formula, system, theory, remark, oxygen K-edge absorption threshold shift ΔE relative to the same atom in the absence of the defect [eV], centre-of-gravity shift of the O K-edge absorption spectrum with respect to the same atom in the defect-free cell [eV]
non-crystalline InGaZnO₄, "O atom (neighbours Ga at 1.97 Å (which has 4 O), Zn at 2.03 Å (5 O), In at 2.09 Å (5 O), In at 2.33 Å (4 O); 2.39 Å from the defect) at an O vacancy (charge 0; the missing O was bonded to 1 In, 2 Ga and 1 Zn; nearest metals In at 1.6 Å, Zn at 2.0 Å, Ga at 2.3 Å, Ga at 2.5 Å and Ga at 2.8 Å)", LAK with a full core hole on r2SCAN geometries, such values missed their lab check; a learned potential made the glass, 0.05, 0.63